Calculated properties

Task: estimate the hybrid DFT (HSE06) result for Hg₃SnTe₂F₆ in C2/m.
Answer: calculated least direct gap 3.38 eV, calculated band gap with spin-orbit coupling 3.08 eV and calculated least direct gap with spin-orbit coupling 3.25 eV

Q: What does r2SCAN+rVV10 give for Cs₃Cu₃As₂ in R-3m?
A: The calculated least direct gap is 1.54 eV.

Task: estimate the hybrid DFT (HSE06) result for Cs₃Ca₂PuCl₉ in P-3m1.
Answer: calculated least direct gap 1.70 eV

Task: estimate the DFT (r2SCAN) result for Rb₃NaPu₂O₉ in P-3m1.
Answer: calculated least direct gap 1.67 eV and calculated band gap with spin-orbit coupling 1.22 eV

Q: What does hybrid DFT (HSE06) give for Cu₂Ti₃Nb(PO₄)₆ in R3?
A: The calculated least direct gap is 1.17 eV.

Task: estimate the r2SCAN+rVV10 result for C₁₂H₁₈N₈O₆ in P-1.
Answer: calculated least direct gap 3.09 eV

Task: estimate the hybrid DFT (HSE06) result for C8H14N2O5 in Cc.
Answer: calculated least direct gap 5.81 eV and calculated band gap with spin-orbit coupling 5.80 eV

Q: What does hybrid DFT (HSE06) give for EuHAsO₄ in P2/c?
A: The calculated least direct gap is 1.79 eV.